First-principles data

| crystal | space group | system | method | remark | result |
|---|---|---|---|---|---|
| rutile GeO2 | - | Ag-on-Ge substitution (Ag_Ge), N↑ − N↓ equivalent to 2 μB at q = -1 and 1 μB at q = -2 | r2SCAN meta-GGA | such values missed their lab check | emission width at 0 K (hole capture at charge -2) 0.56 eV |
| GaAs | - | complex formed by a Sn-on-Ga substitution and a vacancy on the As sublattice (Sn_Ga–V_As), N↑ − N↓ equivalent to 0 μB at q = +2 and 1 μB at q = +1 | DD-r2SCAN | one charge is never the lowest (negative U); such values missed their lab check | emission width at 0 K (hole capture at charge +1) 0.12 eV |
| GaN | - | complex formed by an In-on-Ga substitution and a vacancy on the Ga sublattice (In_Ga–V_Ga), μ_tot(q = -1) = 2 μB, μ_tot(q = -2) = 1 μB, q = -2 in a metastable atomic configuration | HSE06 hybrid DFT | such values missed their lab check | emission width at 0 K (hole capture at charge -2) 0.34 eV |
| 4H-SiC | P63mc | As on Si's site next to a vacancy of Si, on the hexagonal site of Si and the quasi-cubic site of Si, net spin 2 μB at charge +1 and 3 μB at charge 0, in a metastable form at charge +1 | DD-r2SCAN | the same atoms are lower as another defect; may be a broken-symmetry spin state; the spin is unsure; such values missed their lab check | emission width at 0 K (electron capture at charge +1) 0.32 eV; emission width at 0 K (hole capture at charge 0) 0.34 eV |
| beta-Si3N4 | P6_3/m | complex formed by a P-on-Si substitution and a P-on-Si substitution (P_Si–P_Si), N↑ − N↓ equivalent to 1 μB at q = -1 and 0 μB at q = -2 | HISS | it has rearranged away from the named sites; one charge is never the lowest (negative U); such values missed their lab check | emission width at 0 K (hole capture at charge -2) 0.68 eV |
| Si | - | complex formed by an Al substitutional and an Al substitutional (Al_Si–Al_Si), N↑ − N↓ equivalent to 1 μB at q = -1 and 0 μB at q = -2 | r2SCAN meta-GGA | the pair isn't bound at some charges; one charge would lose its carrier to a band; such values missed their lab check | emission width at 0 K (hole capture at charge -2) 0.16 eV |
| corundum (Al2O3) | - | Si-on-Al substitution (Si_Al), μ_tot(q = 0) = 1 μB, μ_tot(q = -1) = 0 μB, q = -1 in a metastable atomic configuration | DD-r2SCAN | one charge is never the lowest (negative U); such values missed their lab check | emission width at 0 K (hole capture at charge -1) 0.89 eV |
| cubic Y2O3 | Ia-3 | Hf on Y's site, on the Y site with 6 O neighbours at a mean 2.28 Å, net spin 0 μB at charge +1 and 1 μB at charge 0, in a metastable form at charge +1 | HISS | the host also self-traps holes; such values missed their lab check | emission width at 0 K (hole capture at charge 0) 0.58 eV |